{"formula": "AlLi2MnO4", "sg": "No. 14", "xc": "r²SCAN+U", "average QTAIM atomic volume of Li [Å3]": 2.9, "average QTAIM atomic volume of Mn [Å3]": 9.0, "average QTAIM atomic volume of Al [Å3]": 3.4, "average QTAIM atomic volume of O [Å3]": 15.1}